Within HSE06, a C dangling bond (backed by three Si) with added Br near the interface of SiO2 on the polar faces of 4H-SiC (1.0 Å into the 4H-SiC from interface 2, the C face, (000-1), of 4H-SiC against SiO2) (remark: one site in one model; shallow levels aren't counted; a lower structure may be missing) is found to have a lowest-energy charge state throughout the 4H-SiC gap of 0.00 e.